At the ωB97X-D3(BJ) level, gaseous Ta(CH2SiMe3)Cl4⁺ (doublet, cation of: tetrachloro(trimethylsilylmethyl)tantalum) (remark: the ion is at best metastable) shows a highest chlorine atomic spin population (Hirshfeld) of 0.06.